Simulation summary

## ordered Cd0.5Hg0.5Te(11-20) surface [P3m1, No. 156], 6.9 Å slab
HSEsol results
E_vac − E_VBM: 5.84 eV

## BiSb3Te6 [Cm, No. 8], V_Te[0] defect (site 5 of 6), simulation box of 30 atoms
PBE+D3(BJ) results
mean outward relaxation of the nearest neighbours around the defect: -0.147 Å
maximum displacement of a host atom from its unrelaxed position: 0.151 Å

## ordered Ga0.75Al0.25As0.5P0.25Sb0.25 [Pm, No. 6]
PBE+D3 results
E_mix (ref. Ga3AlAs3Sb and Ga3AlP3Sb, both Pmm2): 6.032 meV/atom

## hafnium aluminum nitride (Hf3AlN) [Cmcm, No. 63], (110) slab, 9.5 Å slab
DFT (PBEsol) results
surface energy per unit area: 2.47 J/m2